Crystal & Space group & System & Method & Result \\
\hline
Ni₅Sc & #191 & - & WC & density of states within about 0.4 eV of the Fermi level 1.204 states/eV per atom; spin polarisation near the Fermi level -9.16 %; largest spin moment on one atom 0.146 μB \\
Ga₂CuSc & #123 & Hf_Sc, 1 in 8 & PBEsol & density of states within about 0.4 eV of the Fermi level 0.467 states/eV per atom \\